Q: What does HSE06+BSE give for La$_2$MoO$_6$ [I-42m] (at a pressure of 12 GPa)?
A: The reflectance R at λ = 589 nm is 13.47 % and the real refractive index (589 nm) is 2.160.

Task: estimate the PET-OMat-S (machine-learned potential) result for Ga$_4$AlBN$_6$ [P3m1].
Answer: formation energy from the elements -0.6 eV per atom

Task: estimate the BEEF-vdW result for C$_5$RuSe$_5$ [C2/c] (at a pressure of 4 GPa).
Answer: direction-averaged hole mass m$_h$ (harmonic mean) 0.956 m0

Task: estimate the TPSSh result for MgVI$_4$ [C2/m] (two-up, one-down spin sequence).
Answer: magnetization M 0.2 μB per atom

Task: estimate the EAM (force field) result for MoPt4Ni3 [I4/mmm].
Answer: volume per atom 13 Å3/atom

Task: estimate the HISS result for Fe3Sn [P63/mmc] (+1% uniaxial strain along [1-100], other dimensions held).
Answer: calculated band gap 0.0 eV

Task: estimate the DFT-PBEsol result for UGeS [P4/nmm].
Answer: formation energy from the elements -1.0 eV per atom

Task: estimate the DFT-PBEsol result for Cd$_2$GeO$_4$ [Pbam].
Answer: B$_0$ 166 GPa

Task: estimate the DFT-PBEsol result for Pd10InHgSe2 [I4/mmm].
Answer: volume per atom 16 Å3/atom

Q: What does vdW-DF-cx give for Co$_2$PtNi$_2$Al$_5$ [Amm2]?
A: The density of electronic states g(E) within roughly 0.2 eV on either side of the Fermi level is 0.529 states/eV per atom, the spin polarisation near the Fermi level is 0.89 % and the maximum local spin moment is 0.164 Bohr magnetons.

Task: estimate the DFT-r2SCAN result for RuIn$_2$ [I4/mcm] (lattice fixed to that of RuSn$_2$).
Answer: density of electronic states g(E) within roughly 0.4 eV on either side of the Fermi level 0.517 states/eV per atom, G$_{Hill}$ 66.29 GPa, E$_{VRH}$ 152.7 GPa, C11 136.5 GPa, C12 73.71 GPa and C13 17.80 GPa

Q: What does DFT-HSE06 give for CdPo [F-43m]?
A: The v$_L$ (polycrystal) is 2.697 km s⁻¹, the v$_t$ (polycrystal) is 1.316 km s⁻¹ and the elastic Debye temperature θ$_D$ is 130.2 K.